[HISS] 4H-SiC, defect pair of a vanadium atom occupying a silicon lattice site and an interstitial hydrogen atom, quasi-cubic Si site, spin moment 0 μB in charge state +2 and 1 μB in charge state +1 (remark: such barriers missed their lab check, and real ones can be far lower): classical hole-capture energy barrier from the crossing of the configuration-coordinate curves, initial charge +1 = 0.00 eV, E_b (Marcus), hole capture, q = +1 = 0.00 eV
[r²SCAN] alpha-quartz SiO₂ in P3₂21, no. 154, defect pair of a gallium atom occupying a silicon lattice site and a zirconium atom occupying a silicon lattice site (GaSi–ZrSi), overall spin moment 1 μB when the defect charge is 0, 0 μB when it is -1 (remark: the pair isn't bound at some charges; from an extrapolated curve; such barriers missed their lab check, and real ones can be far lower): classical barrier for electron capture at charge state 0 (configuration-coordinate diagram) = 1.99 eV, classical hole-capture energy barrier from the crossing of the configuration-coordinate curves, initial charge -1 = 0.02 eV, E_b (Marcus), hole capture, q = -1 = 0.00 eV
[HSE06] bixbyite Sc₂O₃, aluminum atom occupying a scandium lattice site (AlSc), Sc site with 6 O ligands, mean bond length 2.12 Å, net spin moment 1 μB when the charge is +1 and 0 μB when it is 0, metastable geometry at charge 0 (remark: from an extrapolated curve; such barriers missed their lab check, and real ones can be far lower): classical hole-capture energy barrier from the crossing of the configuration-coordinate curves, initial charge 0 = 0.07 eV, E_b (Marcus), hole capture, q = 0 = 0.06 eV
[DD-r2SCAN] anatase TiO₂, nitrogen atom occupying an oxygen lattice site (NO), spin state with total moment 1 μB for defect charge +6 and 0 μB for defect charge +5, metastable form of the defect at charge +5 (remark: it has rearranged away from the named sites; one charge is never the lowest (negative U); an unsure charge correction; the host also self-traps holes; from an extrapolated curve; such barriers missed their lab check, and real ones can be far lower): classical hole-capture energy barrier from the crossing of the configuration-coordinate curves, initial charge +5 = 0.01 eV